Simulation summary

Within HSE, ordered Ba0.5Sr0.5CdSb2 (No. 99) (1/1 superlattice) is found to have a mean atomic volume of 31.1 Å^3/atom.
LaYIr2As2 (No. 44) (1/1 superlattice) was studied in PET-MAD-S 1.6 (machine-learned potential), where its compression modulus equals 126 GPa.
Au2InSn (No. 187) (1/1 superlattice) was studied in r2SCAN+D3(BJ)-ATM, where its DOS within ~0.4 eV of EF equals 0.306 states/eV per atom.
Y3PTe2 (No. 164) was studied in MACE-MPA-0 (machine-learned potential), where its arithmetic mean of the Voigt and Reuss shear moduli equals 37.40 GPa, its E_VRH equals 94.50 GPa, its stiffness matrix element C11 equals 120.8 GPa, its stiffness matrix element C12 equals 33.74 GPa, its stiffness matrix element C13 equals 50.38 GPa and its stiffness matrix element C33 equals 89.84 GPa.
Within BLYP, NbTaCo3Ir (No. 160) is found to have a DOS within ~0.4 eV of EF of 1.405 states/eV per atom, a spin polarization near the Fermi level of -17.84 % and a largest local spin magnetic moment μ_spin of 0.634 μ_B.
Within PET-MAD-S 1.6 (machine-learned potential), ordered Mo1.5W1.5Ge (No. 155) (1/1 superlattice) is found to have a compression modulus of 221 GPa.
A nanosheet of VSe2H (two monolayers stacked with a 180° twist, selenium above hydrogen) was studied in HISS, where its computed lowest direct band-gap energy E_dir equals 2.838 eV.
Mg4PdPtCu6 (R-3m) (2 + 2 superlattice) was studied in r²SCAN, where its mean atomic volume equals 14.7 Å^3/atom.